Formula	Symmetry	System	Method	Remark	CBM effective mass [mₑ]
monoclinic Al3Ga3InYN8	#6	-	optB88-vdW	-	0.23
rhombohedral scandium aluminate	#161	-	DFT-PBE	doubtful	2.86
2H-tungsten ditelluride	#194	-	LDA (VWN)	-	0.42
cubic SnAu4Sc4Ge3	#215	-	AM05	doubtful: the gap is so narrow that the bands may be inverted	0.59
WMo3O12	Cm	-	DFT (LDA)	doubtful	0.63
Cd4MgZnSe2Te4	P3m1	-	AM05	-	0.08
monoclinic aluminum monoselenide	#12	2D form, 4 monolayers	r2SCAN+D4	-	0.37
trigonal Cu3Ag2NaCl6	#157	-	DFT-PBEsol	-	0.25
Tl2ClBr	R-3m	-	DFT-r2SCAN	doubtful	0.32
rhombohedral AlScLuYO6	#146	-	DFT-PBEsol	-	2.07
Li2ReCl6	R-3	-	PBE+D3(BJ)	doubtful	2.32
Ga3Al5Sb8	Cm	-	DFT-r2SCAN	-	0.08
monoclinic AlGaIn4N6	#8	-	DFT-PBEsol	-	0.08
monoclinic AlGa2Li3S6	#12	-	PBE+D3(BJ)	doubtful	0.50
rhombohedral FeBiLaScO6	#146	-	DFT (LDA)	not the ground state; doubtful	2.67
rhombohedral BiSbTe3	#166	2D form, 3 monolayers	r2SCAN+D4	-	0.10